DFT results

According to CCSD(T)//ωB97X-D3(BJ), the gas-phase ion-pair formation e⁻ + SnMe(CF3) → SnMe⁺ + CF3⁻ + e⁻ (remark: not checked against measurements) has a thermodynamic threshold (T = 0 K) of 7.52 eV. At the PBE0-D3(BJ)//ωB97X-D3(BJ) level, the gas-phase ion-pair formation e⁻ + IrO2F2 → IrO2F⁺ + F⁻ + e⁻ (remark: not checked against measurements) shows a thermodynamic threshold (T = 0 K) of 9.77 eV. At the PBE0-D3(BJ)//ωB97X-D3(BJ) level, the gas-phase ion-pair formation e⁻ + MgH(OEt) → MgH⁺ + OEt⁻ + e⁻ (remark: not checked against measurements) shows a thermodynamic threshold (T = 0 K) of 9.45 eV. According to ωB97M-V//ωB97X-D3(BJ), the gas-phase ion-pair formation e⁻ + GaMeCl → GaMe⁺ + Cl⁻ + e⁻ (remark: not checked against measurements) has a thermodynamic threshold (T = 0 K) of 7.12 eV.